NaSO2 (P2/c), (001) surface, 14.4 Å film
functional: DFT (LDA)
work function Φ: 4.02 eV

Ag2RuV (P4/nmm), (101) slab, 8.6 Å film
functional: rev-vdW-DF2
work function Φ: 4.61 eV

CoW (R-3m), (10-10) slab, 6.2 Å film
functional: DFT-PBEsol
work function Φ: 4.83 eV

Cu4Zr3Sc (P4/mmm), (110) slab, 6.8 Å film
functional: hybrid DFT (HSE06)
work function Φ: 3.60 eV

NiTiSrAs2 (I-4m2), (100) slab, 7.9 Å film
functional: DFT (r2SCAN)
work function Φ: 3.34 eV

SnIn5Au3, slab cut parallel to the (010) plane, about 14 Å thick ({110} on the underlying cubic axes), with Ag for the outermost In
functional: DFT (LDA)
work function Φ: 4.52 eV

PdRhAs, slab cut parallel to the (10-10) plane, about 11 Å thick (on the ordered crystal's own axes)
functional: HISS
work function Φ: 4.79 eV

MoTa4C4 (I4/m), (100) slab, 6.9 Å film
functional: hybrid DFT (HSE06)
work function Φ: 3.63 eV